DFT results

- Si8GeCSn6 (space group Cm): PET-MAD-S 1.6 (machine-learned potential) volume 24.0 Å³ per atom
- CsZnI3 (space group C2/m): PET-OMAD-S (machine-learned potential) volume 42.4 Å³ per atom